Within DFT (PBE), LaCuSbO (P4/nmm) is found to have a cell parameter a of 4.087 Å, a length of lattice vector c of 9.992 Å, a mass density of 6.769 g/cc, an average nearest-neighbor distance ⟨d_NN⟩ of 2.511 Å and a separation of the closest pair of atoms of 2.380 Å.
A substitutional germanium impurity at the bismuth site (Ge_Bi) in rhombohedral BiFeO3 (R3c) (sublattice concentration 1/6) was studied in DFT (PBE), where its cell parameter a equals 5.527 Å, its length of lattice vector c equals 14.04 Å, its average nearest-neighbor distance at the 6-coordinate dopant site equals 1.997 Å and its relative change in volume per atom equals -3.025 %.
monoclinic ordered Sc0.8In0.2N (C2/m) was studied in DFT (PBE), where its cell parameter a equals 10.64 Å, its unit-cell parameter b equals 3.225 Å and its length of lattice vector c equals 7.871 Å.
Within r2SCAN meta-GGA, a substitutional palladium impurity at the chromium site (Pd_Cr) in thiospinel MgCr2S4 (12.5% Pd doping) is found to have a cell parameter a of 10.18 Å, an average nearest-neighbor distance at the 6-coordinate dopant site of 2.461 Å and a relative change in volume per atom of 0.255 %.